Computed values

Rh thermal ALD on Rh(111) with RhF₆ as the precursor and SiH₄ as the co-reactant, doses: 10 Pa for 2 s then 100 Pa for 10 s, with 5 s purges
functional: a mean-field microkinetic model on r2SCAN+rVV10//rev-vdW-DF2 (worse than guessing on published processes)
remark: this model missed its lab check; some by-products' volatility is assumed; saturation is unsure, as dense layers rebuild the surface; the slab's lower magnetic state isn't used; near this end, the outcome rests on a by-product's vapour pressure, which is very unsure
T_low of the atomic layer deposition window, scanned from 50 to 400 °C: 200 °C

thermal Ru ALD (substrate: Ru(0001), pulse order: Ru(DMBD)(CO)₃, HI, H₂), doses: 10 Pa for 2 s then 100 Pa for 10 s then 100 Pa for 10 s, with 5 s purges, dmbd: 2,3-dimethylbutadiene
functional: a mean-field microkinetic model on r2SCAN+rVV10//rev-vdW-DF2 (worse than guessing on published processes)
remark: this model missed its lab check; the model has no sink for the precursor's carbon, so any that stays limits growth
T_low of the atomic layer deposition window, scanned from 50 to 400 °C: 300 °C

Mo thermal ALD on Mo(110) with MoCl₅ as the precursor and B₂H₆ as the co-reactant, doses: 10 Pa for 2 s then 100 Pa for 10 s, with 5 s purges
functional: a mean-field microkinetic model on RPBE//rev-vdW-DF2 (worse than guessing on published processes)
remark: this model missed its lab check
T_low of the atomic layer deposition window, scanned from 50 to 400 °C: 225 °C
maximum deposition temperature within the ALD window, scanned from 50 to 400 °C: 400 °C

thermal ALD of iridium on Ir(111) with Ir(N,N'-dimethylacetamidinate)(CO)₂ followed by N₂O, doses: 10 Pa for 2 s then 100 Pa for 10 s, with 5 s purges, Me-amd: N,N'-dimethylacetamidinate
functional: a mean-field microkinetic model on r2SCAN+rVV10//rev-vdW-DF2 (worse than guessing on published processes)
remark: this model missed its lab check; the model has no sink for the precursor's carbon, so any that stays limits growth
T_low of the atomic layer deposition window, scanned from 50 to 400 °C: 300 °C